Simulation summary

CaV2O6 (C2/m), neutral O vacancy, site 4i at 0.09 0 0.73, O-rich
functional: r2SCAN
remark: may be in an excited spin state
formation enthalpy: 4.1 eV

Hf5GaSb3 (P63/mcm), neutral missing Hf atom (v_{Hf}), 4d site at (1/3, 2/3, 0), Hf-rich limit
functional: r2SCAN
formation enthalpy: 1.3 eV

Ba3Sb2O (Pbam), neutral missing O atom (v_{O}), O-rich regime
functional: r2SCAN+rVV10
formation enthalpy: 5.0 eV

YBiV2O8 (I-4m2), neutral O vacancy, site 8i at 0.18 0 0.67, O-rich
functional: r2SCAN
formation enthalpy: 5.0 eV

Zr5ZnSn3 (P63/mcm), neutral missing Zr atom (v_{Zr}), 4d site at (1/3, 2/3, 0), Zr-rich limit
functional: r2SCAN
formation enthalpy: 2.4 eV

Y5TiN6 (C2/m), neutral missing Ti atom (v_{Ti}), Ti-rich regime
functional: r2SCAN
formation enthalpy: 4.4 eV

ordered In0.5Al0.5Sb (I-42d), neutral missing Sb atom (v_{Sb}), Sb-rich regime
functional: r2SCAN+rVV10
formation enthalpy: 3.3 eV

Tm2Te3 (Fddd), neutral missing Tm atom (v_{Tm}), Wyckoff site 16g, x = 0.12, y = 0.12, z = 0.38, thulium-rich environment
functional: r2SCAN+rVV10
formation enthalpy: 6.2 eV

delafossite CuInO2 (R-3m), neutral missing Cu atom (v_{Cu}), Cu-rich regime
functional: r2SCAN
formation enthalpy: 1.2 eV

mullite-type Al5O6(BO3), neutral missing Al atom (v_{Al}), Wyckoff position 4a at (0, 0.06, 0.0), Al-rich limit
functional: r2SCAN
formation enthalpy: 13.1 eV

o-LiBH4, neutral missing B atom (v_{B}), B-rich regime
functional: r2SCAN
formation enthalpy: 3.6 eV

PdAl2 (Fm-3m), neutral missing Pd atom (v_{Pd}), Pd-rich regime
functional: r2SCAN
formation enthalpy: 2.9 eV

CaCu3Ti4O12 (Im-3), neutral Ca vacancy, Ca-rich
functional: r2SCAN
formation enthalpy: 8.1 eV

ordered In0.2Al0.8Sb (Imm2), neutral missing Al atom (v_{Al}), Wyckoff 4d, x = 0, y = 0.4, z = 1.0, aluminum-rich growth conditions
functional: r2SCAN+rVV10
formation enthalpy: 2.9 eV

PbSnTe2 (R-3m), neutral missing Te atom (v_{Te}), Te-rich regime
functional: r2SCAN+rVV10
formation enthalpy: 2.2 eV

YAG (Y3Al5O12) (Ia-3d), neutral O vacancy, O-rich
functional: r2SCAN
formation enthalpy: 7.0 eV

Li2Pr2Ge3 (Cmcm), neutral missing Ge atom (v_{Ge}), 8f site at (0, 0.06, 0.57), Ge-rich conditions
functional: r2SCAN
formation enthalpy: 1.8 eV

L12 NbIr3, neutral missing Nb atom (v_{Nb}), Nb-rich regime
functional: r2SCAN
formation enthalpy: 4.6 eV

eta-Ti3NiAl2O, neutral missing Ti atom (v_{Ti}), Ti-rich regime
functional: r2SCAN
formation enthalpy: 2.6 eV

Ba2ScO4 (I4/mmm), neutral Ba vacancy, Ba-rich
functional: r2SCAN
formation enthalpy: 7.3 eV

Si2(CN2)N2 (Aea2), neutral N vacancy, site 8b at 0.03 0.09 0.06, N-rich
functional: r2SCAN
formation enthalpy: 3.8 eV

Co21Ge2B6 (Fm-3m), neutral missing B atom (v_{B}), B-rich regime
functional: r2SCAN
formation enthalpy: 1.7 eV

YCdInS4 (Imma), neutral missing Y atom (v_{Y}), Y-rich regime
functional: r2SCAN
formation enthalpy: 8.9 eV

NaHSO4 (P21/c), neutral H vacancy, H-rich
functional: r2SCAN
formation enthalpy: 2.7 eV